Simulation summary

r²SCAN+rVV10 gives Sb(SiMe3)3 adsorbed on α-cristobalite SiO2(101) with 4.9 single silanols per nm² (molecular adsorption, coverage 0.61 nm⁻²) (remark: this method missed its lab check) an adsorbate binding energy E_b (more negative = stronger binding) of -0.91 eV. RPBE-D3//r²SCAN+rVV10 predicts that SiH2Cl2 on fluorinated α-Al2O3(0001) with 15.3 bridging F/nm² (molecular adsorption, coverage 0.73 nm⁻²) (remark: not checked against measurements) has an adsorbate binding energy E_b (more negative = stronger binding) of -0.28 eV. r²SCAN+rVV10 predicts that EtNH2 adsorbed on Si(100)-(2×1), with one H on each dimer atom (coverage 0.85 per nm², intact) (remark: not checked against measurements) has an adsorbate binding energy E_b (more negative = stronger binding) of -0.32 eV. rev-vdW-DF2//r²SCAN+rVV10 predicts that Mo(CO)6 adsorbed on fluorinated monoclinic HfO2(-111), with 18.3 F per nm² (coverage 0.76 per nm², intact) (remark: not checked against measurements; the surface is metastable, as it has a lower form; a bond of the surface opens) has an adsorbate binding energy E_b (more negative = stronger binding) of -0.44 eV.